Calculations on Y2TeO6 (P212121, no. 19) with r²SCAN yield a maximum longitudinal piezoelectric stress coefficient of 0.26 C/m2, a max. longitudinal piezo coefficient d of 2.0 pC/N, a maximum piezoelectric strain constant in shear of 5.8 pC/N, a magnitude of the piezoelectric charge constant under hydrostatic pressure of 0.0 pC/N, a largest longitudinal piezoelectric voltage constant of 18.0 mV m/N and a highest thickness coupling coefficient k_t² of 0.3 %.